{"formula": "non-crystalline HfO2 with 6.7 surface OH groups per square nanometer", "case": "reaction [C6H4FN]H* + Hf(NMe2)4 → [C6H4FN]Hf(NMe2)3* + HNMe2 (Hf(NMe2)4 = tetrakis(dimethylamido)hafnium) at a full inhibitor layer of FC6H4NH2 (bound by FC6H4NH2 + OH* → C6H5NF* + H2O; 3.3 per nm²), less one molecule per cell,, lateral cell area: 1.19 nm²", "xc": "optB88-vdW//r²SCAN+rVV10", "remark": "not checked against measurements; one patch of a glass that a learned potential made", "transition-state energy (relative to the separated reactants) [eV]": -0.41, "activation barrier (from the adsorbed state) [eV]": 1.01}
{"formula": "bare TiN(100) slab", "case": "reaction Mn(EtCp)2 → C14H17Mn* + H* (by C-H scission, on the surface's metal atoms; Mn(EtCp)2 = bis(ethylcyclopentadienyl)manganese), 10 Pa gas pressure, 1.16 nm² cell", "xc": "transition-state theory on r²SCAN+rVV10", "remark": "this method missed its lab check on sticking probabilities; crowded by its periodic images; the gas's spin state is unsure; with estimated vibrations", "log10 of the reaction probability per collision (250 °C)": 0.0}
{"formula": "clean (110) surface of tungsten", "case": "reaction [C5H7O2]* + Hf(MeCp)2Me2 → Me* + [C5H7O2]Hf(MeCp)2Me* (Hf(MeCp)2Me2 = dimethylbis(methylcyclopentadienyl)hafnium) at a full inhibitor layer of acetylacetone (enol) (bound by Hacac → C5H7O2* + ½ H2; 2.7 per nm²), lateral cell area: 1.48 nm²", "xc": "optB88-vdW//r²SCAN+rVV10", "remark": "not checked against measurements; a higher saddle may lie on the way; an unconfirmed saddle", "transition-state energy (relative to the separated reactants) [eV]": 1.83, "activation barrier (from the adsorbed state) [eV]": 2.68}
{"formula": "methylated amorphous SiO2 (a model of SiOCH), with 2.8 Si-CH3 and 1.4 OH per nm², carrying the product of O-H* + Ru(EtCp)(NC4H4) → O-Ru(EtCp)* + pyrrole", "case": "reaction Ru(EtCp)* + H2 → RuH(EtCp)* + H* (with that H on an atom that held the fragment), 10 Pa gas pressure, 1.45 nm² cell", "xc": "transition-state theory on r²SCAN+rVV10", "remark": "not checked against measurements; one patch of a glass that a learned potential made; the product can fall back, so it assumes a further step that takes 1 s; the reference surface relaxed to a lower form; the slab may have a lower form", "log10 of the net rate per site in s⁻¹, ignoring competing reactions (150 °C)": -16.3, "log10 of the net rate per site in s⁻¹, ignoring competing reactions (250 °C)": -15.2, "log10 of the net rate per site in s⁻¹, ignoring competing reactions (350 °C)": -14.4, "log10 of the net rate per site in s⁻¹, ignoring competing reactions (450 °C)": -13.8}